{"compound": "splitting of surface-bound SiHCl3 into adsorbed SiHCl2 and one chlorine adatom on the silicon-terminated (10-12) face of TaSi2 precovered with 6.5 iodine atoms per square nanometer", "system": "lateral cell area: 1.53 nm²", "method": "rev-vdW-DF2", "remark": "the surface itself rearranges; the layer rearranges into a higher form than its reference, and a lower one may exist; the search may have missed a lower arrangement of the layer", "length of the breaking Si-Cl bond in the transition state [Å]": 2.27, "imaginary frequency of the transition state (magnitude, rigid slab) [1/cm]": 51, "q_ads(TS), net Bader charge [e]": -0.36, "zero-point energy contribution to the forward activation barrier [eV]": -0.03}
{"compound": "reaction SiH3Cl* → SiH3* + Cl* on Si-terminated PtSi(011) (axes b < a < c) precovered with 15.8 Si per nm²", "system": "lateral cell area: 1.58 nm²", "method": "rev-vdW-DF2", "remark": "the search may have missed a lower arrangement of the layer", "length of the breaking Si-Cl bond in the transition state [Å]": 2.35, "imaginary frequency of the transition state (magnitude, rigid slab) [1/cm]": 111, "q_ads(TS), net Bader charge [e]": -0.16, "zero-point energy contribution to the forward activation barrier [eV]": -0.02}
{"compound": "SiHCl3* ⟶ SiHCl2* + Cl* on a 20.2 nm⁻² Rh-precovered, Si-terminated RhSi(011) surface (MnP type, b < a < c)", "system": "lateral cell area: 1.58 nm²", "method": "rev-vdW-DF2", "remark": "the saddle is mainly another motion than the bond's breaking", "length of the breaking Si-Cl bond in the transition state [Å]": 2.09, "imaginary frequency of the transition state (magnitude, rigid slab) [1/cm]": 104, "q_ads(TS), net Bader charge [e]": -0.07, "zero-point energy contribution to the forward activation barrier [eV]": -0.02}
{"compound": "decomposition of adsorbed SiCl2 to adsorbed SiCl and adsorbed Cl on silicon-terminated Mo3Si(110) with 14.8 preadsorbed silicon atoms per square nanometer", "system": "lateral cell area: 1.35 nm²", "method": "rev-vdW-DF2", "remark": "the layer has a lower arrangement that the search missed", "length of the breaking Si-Cl bond in the transition state [Å]": 2.38, "imaginary frequency of the transition state (magnitude, rigid slab) [1/cm]": 69, "q_ads(TS), net Bader charge [e]": -0.38, "zero-point energy contribution to the forward activation barrier [eV]": -0.02}
{"compound": "reaction SiCl* → Cl* + Si* on Si-terminated tetragonal WSi2(112) precovered with 14.5 Si per nm²", "system": "lateral cell area: 1.24 nm²", "method": "rev-vdW-DF2", "remark": "the surface itself rearranges; the search may have missed a lower arrangement of the layer", "length of the breaking Si-Cl bond in the transition state [Å]": 2.57, "imaginary frequency of the transition state (magnitude, rigid slab) [1/cm]": 52, "q_ads(TS), net Bader charge [e]": -0.62, "zero-point energy contribution to the forward activation barrier [eV]": -0.01}
{"compound": "Cl transfer from adsorbed SiCl3CH3 to the Si/Ti-terminated C54-TiSi2(131) surface (unit cell with a < b < c) to give SiCl2CH3* and Cl*", "method": "rev-vdW-DF2", "length of the breaking Si-Cl bond in the transition state [Å]": 2.22, "imaginary frequency of the transition state (magnitude, rigid slab) [1/cm]": 122, "q_ads(TS), net Bader charge [e]": -0.31, "zero-point energy contribution to the forward activation barrier [eV]": -0.02}